Calculated properties

At the r²SCAN level, KCu(CN)$_{2}$ (space group R-3m) shows a formation energy from the elements of -0.05 eV/atom.

According to GGA-PBE, La$_{4}$BiO$_{4}$I (space group Cmmm) has a D$_{calc}$ of 6.79 g/cm3, a formation energy ΔE$_{cp}$ relative to the most competing phases of -39 meV per atom and an atomization energy per atom of 6.14 eV/atom.

According to PBE against the same mixture, Ir$_{3}$Si (space group I4/mcm) (compare: mixture) has a PBE decomposition energy E$_{d}$ (compound minus competing-phase mixture) of 12 meV per atom.

According to r2SCAN+rVV10, YRhSi (space group P4/nmm) has a D$_{calc}$ of 6.54 g/cm3, an atomization energy per atom of 6.06 eV/atom and a density of states at the Fermi level of 0.418 per eV per atom.